Relaxed structures from a DFT study of these cases:
- a layer of atomic O on the Mo/Si-terminated tetragonal MoSi2(110) surface; 5.6 O atoms/nm²
- subsurface interstitial O under the Mo/Si-terminated tetragonal MoSi2(110) surface
- inward diffusion of O at the Mo/Si-terminated tetragonal MoSi2(110) surface
- outward diffusion of O at the Mo/Si-terminated tetragonal MoSi2(110) surface
- the transition state for diffusion of O into the Mo/Si-terminated tetragonal MoSi2(110) surface

They can include metastable forms, forms that only their symmetry keeps from distorting, and reference structures, such as a clean host or a free molecule. Many lattices were held, and may come from another functional. Learned potentials proposed many of the starting structures, and made any amorphous part.

A slab (18 Mo, 3 O and 36 Si atoms), relaxed in rev-vdW-DF2 with the first 18 atoms held:
57
Lattice="7.8727 0 0 -3.9298 6.8142 0 0 0 24.9" pbc="T T F"
Si -0.647 1.121 5.5
Mo 1.969 1.136 5.5
Si 4.585 1.15 5.5
Mo -1.965 3.407 5.5
Si 0.651 3.421 5.5
Si 3.292 3.393 5.5
Si -3.283 5.693 5.5
Si -0.642 5.664 5.5
Mo 1.974 5.678 5.5
Mo 0 0 7.773
Si 2.616 0.014 7.773
Si -1.318 2.286 7.773
Si 1.322 2.257 7.773
Mo 3.938 2.271 7.773
Si -2.612 4.529 7.773
Mo 0.004 4.543 7.773
Si 2.62 4.557 7.773
Si 1.327 6.8 7.773
Mo 1.971 1.142 10.039
Si 7.22 1.126 10.031
Si 4.585 1.166 10.025
Mo -1.967 3.413 10.025
Si -0.639 5.667 10.049
Si 4.598 5.674 10.036
Si 0.657 3.421 10.058
Si 3.284 3.386 10.066
Mo 1.968 5.684 10.068
Mo -3.831 6.788 12.203
Si 5.12 0.01 12.253
Si 1.301 2.245 12.349
Mo 3.918 2.223 12.34
Si -1.307 2.365 12.25
Si 5.22 4.518 12.335
Mo 0.021 4.558 12.346
Si 2.623 4.495 12.356
Si -1.348 6.789 12.372
O 6.381 0.095 13.533
Mo 1.834 1.053 14.615
Si 0.546 3.321 14.629
Si 3.171 3.345 14.64
Mo 5.799 3.305 14.559
Si 4.514 5.577 14.641
Si -0.783 5.598 14.669
Si 4.372 1.11 14.816
Si 7.132 1.182 14.766
Mo 1.737 5.489 14.887
Mo -0.164 4.372 16.789
Mo 3.857 6.728 16.768
Mo 3.822 2.298 16.877
Si 5.143 4.432 16.873
Si 1.174 2.117 16.973
Si 6.403 2.191 16.98
Si 2.565 4.397 17.011
Si -1.503 6.613 16.966
Si 1.355 6.577 17.271
O 3.803 0.444 17.946
O 1.389 5.054 18.211

A slab (18 Mo, 3 O and 36 Si atoms), relaxed in rev-vdW-DF2 with the first 18 atoms held:
57
Lattice="7.8727 0 0 -3.9298 6.8142 0 0 0 24.9" pbc="T T F"
Si -0.647 1.121 5.5
Mo 1.969 1.136 5.5
Si 4.585 1.15 5.5
Mo -1.965 3.407 5.5
Si 0.651 3.421 5.5
Si 3.292 3.393 5.5
Si -3.283 5.693 5.5
Si -0.642 5.664 5.5
Mo 1.974 5.678 5.5
Mo 0 0 7.773
Si 2.616 0.014 7.773
Si -1.318 2.286 7.773
Si 1.322 2.257 7.773
Mo 3.938 2.271 7.773
Si -2.612 4.529 7.773
Mo 0.004 4.543 7.773
Si 2.62 4.557 7.773
Si 1.327 6.8 7.773
Si -0.647 1.129 10.034
Mo 1.974 1.133 10.034
Si 4.574 1.157 10.03
Mo 5.906 3.405 10.041
Si -3.277 5.681 10.033
Mo 1.974 5.674 10.029
Si 0.655 3.427 10.062
Si 3.275 3.405 10.071
Si -0.643 5.658 10.06
Mo 0.059 0.014 12.234
Si 5.263 0.021 12.246
Si 1.307 2.249 12.315
Mo 3.886 2.289 12.299
Si 6.535 2.26 12.313
Mo 0.005 4.527 12.349
Si 5.232 4.536 12.311
Si -1.276 6.801 12.345
Si 2.591 4.6 12.439
O 5.514 0.244 14.117
Mo 5.789 3.363 14.546
Mo 1.891 0.995 14.636
Si 7.166 1.042 14.557
Si 0.498 3.19 14.605
Si 4.419 5.606 14.576
Si 4.308 1.3 14.705
Si 3.155 3.37 14.665
Si -0.829 5.531 14.676
Mo 1.69 5.279 15.052
Si 6.404 2.071 16.825
Mo -0.096 4.303 16.774
Mo 3.816 6.668 16.751
Mo 3.873 2.243 16.851
Si 5.159 4.384 16.888
Si 1.175 2.051 16.965
Si -1.553 6.558 16.998
Si 2.63 4.341 17.259
Si 1.34 6.5 17.381
O 3.751 0.374 17.958
O 1.316 4.973 18.33
